Computed values

Task: estimate the r²SCAN+rVV10 result for GaP(100) on top of ZnO(11-20).
Answer: work of separation (WoS) 1.60 J m-2, shortest nearest-neighbor distance across the interface 1.89 Å and interfacial dipole energy -0.427 eV

Task: estimate the r²SCAN+rVV10 result for Fm-3m NdSb(100) on P-4m2 InGaSb2(001) [zincblende (100)] (remark: this method failed a lab check: work of separation).
Answer: work of separation (WoS) 1.04 J m-2

Q: What does r²SCAN+rVV10 give for In2Te5 (2L) (remark: this method failed a lab check: work of separation)?
A: The reversible work of separation per unit interface area is 0.286 J m-2.

Q: What does r²SCAN+rVV10 give for Aea2 Si2CN4(100) on P42/mnm GeO2(100)?
A: The work of separation (WoS) is 1.55 J m-2, the shortest nearest-neighbor distance across the interface is 1.66 Å and the interfacial dipole energy is -0.0308 eV.

Task: estimate the r²SCAN+rVV10 result for Dy2O3(110) on top of InGaSb2(112) [zincblende (110)].
Answer: work of separation (WoS) 0.553 J m-2, shortest nearest-neighbor distance across the interface 1.88 Å and interfacial dipole energy -1.33 eV

Task: estimate the r²SCAN+rVV10 result for Mg3Sb2(0001) on top of YOF(0001).
Answer: work of separation (WoS) 0.474 J m-2, shortest nearest-neighbor distance across the interface 2.10 Å and interfacial dipole energy 1.04 eV

Q: What does r²SCAN+rVV10 give for Rh(111) on MgF2(110) (rutile structure) (remark: this method failed a lab check: a work of adhesion's change between two substrates)?
A: The interfacial cleavage energy is 0.640 J m-2, the effective work of adhesion min(W_sep, 2γ_metal) is 0.644 J m-2 and the contact angle is 139 °.

Task: estimate the r²SCAN+rVV10 result for Rb2Se(110) on top of LiC(101).
Answer: work of separation (WoS) 0.338 J m-2, shortest nearest-neighbor distance across the interface 2.47 Å and interfacial dipole energy -0.0860 eV

Q: What does r²SCAN+rVV10 give for PtSn(10-11) on top of TlErS2(0001) (remark: this method failed a lab check: work of separation)?
A: The work of separation (WoS) is 0.787 J m-2.

Q: What does r²SCAN+rVV10 give for Cu15Si4(100) on top of cubic TaN(100)?
A: The work of separation (WoS) is 2.17 J m-2, the shortest nearest-neighbor distance across the interface is 2.04 Å and the V_CPD is 1.67 eV.

Q: What does r²SCAN+rVV10 give for P63/mmc Nb2GaC(0001) on Fm-3m TiN(100)?
A: The work of separation (WoS) is 2.98 J m-2, the shortest nearest-neighbor distance across the interface is 2.21 Å and the V_CPD is 2.08 eV.

Task: estimate the r²SCAN+rVV10 result for Cu2O(111) on top of HgI2(001).
Answer: work of separation (WoS) 0.592 J m-2, shortest nearest-neighbor distance across the interface 2.21 Å and interfacial dipole energy 0.218 eV

Task: estimate the r²SCAN+rVV10 result for Ag(110) on top of Sc2O3(110) (remark: this method failed a lab check: work of separation).
Answer: work of separation (WoS) 0.902 J m-2

Task: estimate the r²SCAN+rVV10 result for Cmcm ZrSi2(010) on P-3m1 MgO2H2(0001) (remark: this method failed a lab check: work of separation).
Answer: work of separation (WoS) 0.715 J m-2

Q: What does r²SCAN+rVV10 give for CoAl(100) on top of HfN(100)?
A: The work of separation (WoS) is 4.10 J m-2, the shortest nearest-neighbor distance across the interface is 1.99 Å and the V_CPD is 2.08 eV.

Q: What does r²SCAN+rVV10 give for CoCr2O4(111) on top of PtS(110)?
A: The work of separation (WoS) is 1.46 J m-2, the shortest nearest-neighbor distance across the interface is 2.09 Å and the interfacial dipole energy is -0.379 eV.